Simulation summary

Formula  Case  Functional  N(E) within ~0.2 eV of EF [states/eV per atom]
Au4ScCa  film, in (110) orientation,, thickness ≈ 10 Å, Ag substituted for the outermost Au  r2SCAN  0.595